| Crystal | Symmetry | Functional | Remark | Maximum zone-center phonon frequency (no LO-TO splitting) [cm⁻¹] |
|---|---|---|---|---|
| Ag1 Cl6 Cu1 | P312, trigonal | DFT-HSE06 | without LO-TO splitting | 261 |